Simulation summary

1. InGa2P3 (No. 8), +0.75% uniaxial strain along [100]: PET-MAD-S 1.6 (machine-learned potential) ΔE vs. the undeformed cell 0.393 meV atom⁻¹, uniaxial stress (tension positive) 0.800 GPa
2. Cs2SrGeI6 (No. 123), at 1.5 GPa: PBE lattice parameter a 6.104 Å, unit-cell edge length c 12.15 Å, theoretical density 4.354 g cm⁻³, mean nearest-neighbour distance 3.236 Å
3. SnGe4Pb (No. 4): r²SCAN theoretical density 6.199 g cm⁻³, mean nearest-neighbour distance 2.538 Å, lattice parameter a 7.376 Å, lattice constant b 7.005 Å, unit-cell edge length c 7.377 Å, conventional unit-cell parameter β 120.0 degrees
4. aluminium orthophosphate (AlPO4) (No. 82), -2.25% biaxial strain in the (001) plane, other dimensions held: MACE-MPA-0 (machine-learned potential) lowest optical phonon frequency at Γ (imaginary shown as negative) 124.5 cm-1